According to PBEsol, a $\mathrm{Ta_{V}}$ center in VMo$_2$S$_4$ [P-1] (site fraction 1/4) has a spin polarisation near the Fermi level of -2.68 %, a net spin moment of the cell of 0.729 μB and a largest spin moment on one atom of 1.476 μB.

At the PBEsol level, VNiSi(100) [Pnma] (8.9-Å-thick slab) shows a spin polarisation near the Fermi level of -5.44 % and a largest spin moment on one atom of 1.234 μB.

At the r2SCAN+rVV10 level, Ni8Ge [I4/mmm] (remark: doubtful: the average over energy may be far from the value at the Fermi level itself, and can even change the other way) shows a spin polarisation near the Fermi level of -59.02 %.

At the HSE06 level, a $\mathrm{Co_{i}}^{0}$ center in IrCoPbO$_6$ [P312] (27-atom supercell) shows a spin polarisation near the Fermi level of -12.22 %, a net spin moment of the cell of 5.001 μB and a largest spin moment on one atom of 0.832 μB.